Simulation summary

Calculations on potassium aluminum tetrafluoride (KAlF4) (P4/mbm) with r2SCAN+rVV10 yield a net spin moment of 0.00 μ_B/atom.

With DFT-r2SCAN, we obtain for Sn2AgRh3 (P-3m1) a net spin moment of 0.00 μ_B/atom.

With DFT-PBEsol, we obtain for ReCa9O9 (P4/nmm) a net spin moment of 0.00 μ_B/atom.

With DFT-r2SCAN, we obtain for CoTa (R-3m) a net spin moment of 0.09 μ_B/atom.

Calculations on Hf3Lu2 (P2/m) with DFT-r2SCAN (remark: the magnetic order is undecided) yield a net spin moment of 0.18 μ_B/atom.

With r2SCAN+rVV10, we obtain for gallium(I) bromide (GaBr) (Cmcm) a net spin moment of 0.00 μ_B/atom.

Calculations on hexagonal barium monoaluminate (P63) with DFT-r2SCAN yield a net spin moment of 0.00 μ_B/atom.

Calculations on SnMgS2 (Cmc21) with HSE06+D3 yield a net spin moment of 0.00 μ_B/atom.

Calculations on GaAuZr (F-43m) with DFT-r2SCAN yield a net spin moment of 0.00 μ_B/atom.

Calculations on SnNi2Y2 (Immm) with DFT-r2SCAN yield a net spin moment of 0.00 μ_B/atom.

With r2SCAN+U, we obtain for Cr2GeSb4O13 (Cc) a net spin moment of 0.14 μ_B/atom.

Calculations on Si3O6S (P21) with DFT-r2SCAN yield a net spin moment of 0.00 μ_B/atom.

Calculations on Li6BaCa3P2N8 (P21/c) with DFT-r2SCAN yield a net spin moment of 0.00 μ_B/atom.

Calculations on AuMn5Ag6F36 (P-1) with r2SCANh (remark: the magnetic order is undecided) yield a net spin moment of 0.21 μ_B/atom.

With r2SCAN+rVV10, we obtain for In4Sb2Te3 (Imm2) a net spin moment of 0.00 μ_B/atom.

With r2SCAN+rVV10, we obtain for VHfTe4 (P2/m) a net spin moment of 0.25 μ_B/atom.

Calculations on PaYAs2 (I41/amd) with DFT-r2SCAN (remark: the magnetic order is undecided) yield a net spin moment of 0.23 μ_B/atom.

Calculations on Li2TlMgSbSe4 (R3m) with r2SCAN+rVV10 yield a net spin moment of 0.00 μ_B/atom.

With r2SCAN+U, we obtain for TiHfMg2O6 (R-3) a net spin moment of 0.00 μ_B/atom.

Calculations on SnAl7Cu24 (Fm-3m) with DFT-r2SCAN yield a net spin moment of 0.00 μ_B/atom.

With DFT-r2SCAN, we obtain for Ag7V8O24 (P1) (remark: the magnetic order is undecided) a net spin moment of 0.03 μ_B/atom.

Calculations on SnBa2GeO6 (Fm-3m) with DFT-r2SCAN yield a net spin moment of 0.00 μ_B/atom.

With r2SCAN+U, we obtain for ditungsten pentoxide (W2O5) (P2/m) a net spin moment of 0.00 μ_B/atom.

Calculations on zinc-blende cadmium selenide (F-43m) with DFT-r2SCAN yield a net spin moment of 0.00 μ_B/atom.

With r2SCAN+rVV10, we obtain for GaBe2CuTe4 (I-4) a net spin moment of 0.00 μ_B/atom.

With DFT-r2SCAN, we obtain for AlCd2Pt5Si7 (C2/c) a net spin moment of 0.00 μ_B/atom.

Calculations on Ir2Ru4Pt3Cu3O24 (Immm) with DFT-r2SCAN (remark: the magnetic order is undecided) yield a net spin moment of 0.04 μ_B/atom.

Calculations on Cs2LiAlAs2 (Cmce) with r2SCAN+rVV10 yield a net spin moment of 0.00 μ_B/atom.

With DFT-PBEsol, we obtain for Zr2Ta3Hg2C4 (P-3m1) a net spin moment of 0.00 μ_B/atom.

With DFT-PBEsol, we obtain for Sc2NiRu2Si (Cmcm) a net spin moment of 0.00 μ_B/atom.

Calculations on Rh2ZnTe (I4/mmm) with DFT-r2SCAN yield a net spin moment of 0.18 μ_B/atom.

Calculations on ScCo2Sb (Fm-3m) with DFT-r2SCAN yield a net spin moment of 0.50 μ_B/atom.